{"formula": "Sr2TiNbO6", "sg": "P4/mmm", "xc": "WC", "density of states within about 0.2 eV of the Fermi level [states/eV per atom]": 0.210}
{"formula": "Ge4C", "sg": "I-4m2", "xc": "DFT-PBE", "density of states within about 0.2 eV of the Fermi level [states/eV per atom]": 0.094}
{"formula": "TiHf2NbSi4", "sg": "Pmmm", "case": "[010], [001] shear strain component = +2.4%", "xc": "DFT-PBE", "density of states within about 0.2 eV of the Fermi level [states/eV per atom]": 0.519}
{"formula": "Mn3GeC", "sg": "Pm-3m", "xc": "DFT-PBEsol", "density of states within about 0.2 eV of the Fermi level [states/eV per atom]": 0.644, "spin polarisation near the Fermi level [%]": -35.25, "largest spin moment on one atom [μB]": 0.966}
{"formula": "LiCdH2", "sg": "P4/mmm", "case": "at 2.5 GPa", "xc": "vdW-DF-cx", "density of states within about 0.2 eV of the Fermi level [states/eV per atom]": 0.170, "mean Fermi velocity [10⁵ m/s]": 9.144}
{"formula": "Li2NbOsN6", "sg": "R-3", "case": "on the lattice of Li2NbOsO6", "xc": "WC", "density of states within about 0.2 eV of the Fermi level [states/eV per atom]": 0.860}
{"formula": "PdNiCu2Sn4", "sg": "P-3m1", "case": "on the lattice of PdNiAu2Sn4", "xc": "DFT-r2SCAN", "density of states within about 0.2 eV of the Fermi level [states/eV per atom]": 0.386}
{"formula": "TiTaMo2", "sg": "P4/mmm", "case": "on the lattice of TiTaRu2", "xc": "DFT-r2SCAN", "density of states within about 0.2 eV of the Fermi level [states/eV per atom]": 1.089, "mean Fermi velocity [10⁵ m/s]": 4.909}
{"formula": "NbMo7", "sg": "Im-3m", "xc": "DFT-PBE", "density of states within about 0.2 eV of the Fermi level [states/eV per atom]": 0.582}
{"formula": "RhCoAl2", "sg": "P4/mmm", "xc": "DFT-PBE", "density of states within about 0.2 eV of the Fermi level [states/eV per atom]": 0.336, "mean Fermi velocity [10⁵ m/s]": 3.739, "spin polarisation near the Fermi level [%]": 29.65, "largest spin moment on one atom [μB]": 0.322}
{"formula": "TiCrC2", "sg": "R-3m", "case": "+1.5% isotropic strain within the (0001) plane", "xc": "DFT-PBEsol", "density of states within about 0.2 eV of the Fermi level [states/eV per atom]": 0.553, "mean Fermi velocity [10⁵ m/s]": 2.673, "energy relative to the unstrained cell [meV/atom]": 7.685, "mean in-plane stress, positive in tension [GPa]": 8.974}
{"formula": "WSi2", "sg": "P6/mmm", "xc": "DFT-PBE", "density of states within about 0.2 eV of the Fermi level [states/eV per atom]": 0.442, "mean Fermi velocity [10⁵ m/s]": 8.125}